Calculated properties

| crystal | system | theory | remark | interlayer binding energy (in AbbA CbA stacking) [meV/Å²] | sliding energy barrier out of the AbbA CbA stacking [meV per unit cell] | sliding barrier per area (out of AbbA CbA stacking) [meV/Å²] | barrier to interlayer sliding from the AbbA BaC stacking order [meV per unit cell] |
|---|---|---|---|---|---|---|---|
| bilayer of SnSSe (S-Sn-Se from the bottom) on GaSe sliding from AbbA BaC to AbbA CbA stacking | stacking sequence read from the bottom up, capital letters denote anions, lattice-matched by strain | r2SCAN+rVV10 | not checked against measurements | 15.33 | 17.40 | 1.433 | 15.33 |